First-principles data

With r2SCAN, we obtain for Ag2ZnSiTe4 in I-42m (temperature: 300) a c-axis phonon thermal conductivity κ_ph at T = 300 K (Boltzmann transport equation, r²SCAN meta-GGA) of 1.08 W/m·K.
Calculations on Li2BeSiO4 in I-4 (temperature: 300) with r2SCAN yield a c-axis phonon thermal conductivity κ_ph at T = 300 K (Boltzmann transport equation, r²SCAN meta-GGA) of 32.92 W/m·K.
Calculations on tetragonal Li₂MgSiO₄ (lithium magnesium orthosilicate) in I4̄ (temperature: 300) with r2SCAN yield a c-axis phonon thermal conductivity κ_ph at T = 300 K (Boltzmann transport equation, r²SCAN meta-GGA) of 21.81 W/m·K.
With r²SCAN+rVV10, we obtain for triclinic Si₂Te₃ (silicon telluride) in P1 (temperature: 300) a c-axis phonon thermal conductivity κ_ph at T = 300 K (Boltzmann transport equation, r²SCAN meta-GGA) of 0.89 W/m·K.
Calculations on wurtzite aluminum antimonide in P6₃mc (temperature: 300) with r2SCAN yield a c-axis phonon thermal conductivity κ_ph at T = 300 K (Boltzmann transport equation, r²SCAN meta-GGA) of 48.91 W/m·K. When AlSb (F-43m) is measured, the thermal conductivity is 0.6 W/(cm K), or 60 W/(m K) (298 K, lattice part).
Calculations on monoclinic As₂BiCs₅Si in P2₁/m (temperature: 300) with r2SCAN yield a c-axis phonon thermal conductivity κ_ph at T = 300 K (Boltzmann transport equation, r²SCAN meta-GGA) of 0.18 W/m·K.
Calculations on monoclinic Hg₂Se₅ in C2 (temperature: 300) with r²SCAN+rVV10 yield a c-axis phonon thermal conductivity κ_ph at T = 300 K (Boltzmann transport equation, r²SCAN meta-GGA) of 0.79 W/m·K.
Calculations on MgAl2O4 spinel in Fd-3m (temperature: 300) with r2SCAN yield a c-axis phonon thermal conductivity κ_ph at T = 300 K (Boltzmann transport equation, r²SCAN meta-GGA) of 35.69 W/m·K. In the lab, MgAl2O4 (Fd-3m) shows a thermal conductivity of 14.6 W/(m K) (spinel, 300 K).
With r²SCAN+rVV10, we obtain for orthorhombic PbSe₂Sn₂Te in Pnma (temperature: 300) a c-axis phonon thermal conductivity κ_ph at T = 300 K (Boltzmann transport equation, r²SCAN meta-GGA) of 0.67 W/m·K.
Calculations on Li2Ca8O9 in R-3m (temperature: 300, grain: 20) with r2SCAN yield a c-axis phonon thermal conductivity κ_ph at T = 300 K (Boltzmann transport equation, r²SCAN meta-GGA) of 10.62 W/m·K.
With r2SCAN, we obtain for delafossite AlAuO₂ in R3̄m (temperature: 300) a c-axis phonon thermal conductivity κ_ph at T = 300 K (Boltzmann transport equation, r²SCAN meta-GGA) of 34.83 W/m·K.
With r2SCAN, we obtain for tetragonal Ga₂Se₅ in I4/m (temperature: 300) a c-axis phonon thermal conductivity κ_ph at T = 300 K (Boltzmann transport equation, r²SCAN meta-GGA) of 4.23 W/m·K.